Pt2MnMo (#123) by r²SCAN -> 450 nm reflectance 63 %, 550 nm reflectance 60 %, 633 nm reflectance 60 %, 650 nm reflectance 61 %
CaCu5In7 (Imm2) by r²SCAN -> 450 nm reflectance 71 %, 550 nm reflectance 73 %, 633 nm reflectance 74 %, 650 nm reflectance 74 %
Pt5Ge2 (#123) by r²SCAN -> 450 nm reflectance 65 %, 550 nm reflectance 66 %, 633 nm reflectance 66 %, 650 nm reflectance 67 %
NiZnSb2 (P-3m1) by r²SCAN -> 450 nm reflectance 53 %, 550 nm reflectance 61 %, 633 nm reflectance 69 %, 650 nm reflectance 70 %
RhVNb2 (#131) by r²SCAN -> 450 nm reflectance 64 %, 550 nm reflectance 65 %, 633 nm reflectance 66 %, 650 nm reflectance 66 %
Cu9S8 (#225) by r²SCAN -> 450 nm reflectance 17 %, 550 nm reflectance 26 %, 633 nm reflectance 43 %, 650 nm reflectance 50 %
Be2Zr3B4 (#12) by r²SCAN -> 450 nm reflectance 39 %, 550 nm reflectance 39 %, 633 nm reflectance 38 %, 650 nm reflectance 39 %
Nb5Ir4Zn (P4/mmm) by r²SCAN -> 450 nm reflectance 58 %, 550 nm reflectance 57 %, 633 nm reflectance 52 %, 650 nm reflectance 51 %
RuSc6Ge2 (#189) by r²SCAN -> 450 nm reflectance 48 %, 550 nm reflectance 46 %, 633 nm reflectance 40 %, 650 nm reflectance 39 %
B20 MnSi (#198) by r²SCAN -> 450 nm reflectance 45 %, 550 nm reflectance 47 %, 633 nm reflectance 46 %, 650 nm reflectance 45 %
Ir4HfY2Si3 (#115) by r²SCAN -> 450 nm reflectance 44 %, 550 nm reflectance 44 %, 633 nm reflectance 43 %, 650 nm reflectance 44 %
ordered CaAu2In0.5Al1.5 (#115) by r²SCAN -> 450 nm reflectance 66 %, 550 nm reflectance 71 %, 633 nm reflectance 67 %, 650 nm reflectance 68 %
Dy2Ir3Ge5 (Ibam) by r²SCAN -> 450 nm reflectance 43 %, 550 nm reflectance 42 %, 633 nm reflectance 42 %, 650 nm reflectance 43 %
A15 SnTa3 by r²SCAN -> 450 nm reflectance 51 %, 550 nm reflectance 55 %, 633 nm reflectance 57 %, 650 nm reflectance 57 %
Al2Pt7Ca3 (#166) by r²SCAN -> 450 nm reflectance 58 %, 550 nm reflectance 62 %, 633 nm reflectance 60 %, 650 nm reflectance 59 %
ordered ScSn0.5Ge0.5 (#11) by r²SCAN -> 450 nm reflectance 45 %, 550 nm reflectance 44 %, 633 nm reflectance 45 %, 650 nm reflectance 44 %
Ga2AuPt (#12) by r²SCAN -> 450 nm reflectance 56 %, 550 nm reflectance 58 %, 633 nm reflectance 59 %, 650 nm reflectance 58 %
GaMn6CrN2 (#123) by r²SCAN -> 450 nm reflectance 43 %, 550 nm reflectance 43 %, 633 nm reflectance 44 %, 650 nm reflectance 44 %
Pt2Y3Ca (#26) by r²SCAN -> 450 nm reflectance 37 %, 550 nm reflectance 51 %, 633 nm reflectance 56 %, 650 nm reflectance 55 %
ZnIrSc (#189) by r²SCAN -> 450 nm reflectance 53 %, 550 nm reflectance 43 %, 633 nm reflectance 53 %, 650 nm reflectance 59 %
Pd6Cu3Ag2 (R-3m) by r²SCAN -> 450 nm reflectance 57 %, 550 nm reflectance 61 %, 633 nm reflectance 65 %, 650 nm reflectance 66 %
Pd2SnSi (P21/m) by r²SCAN -> 450 nm reflectance 51 %, 550 nm reflectance 56 %, 633 nm reflectance 57 %, 650 nm reflectance 57 %
Al5CuPtLa (#44) by r²SCAN -> 450 nm reflectance 60 %, 550 nm reflectance 61 %, 633 nm reflectance 58 %, 650 nm reflectance 57 %
Al2Mg7Ca3 (#166) by r²SCAN -> 450 nm reflectance 72 %, 550 nm reflectance 72 %, 633 nm reflectance 71 %, 650 nm reflectance 71 %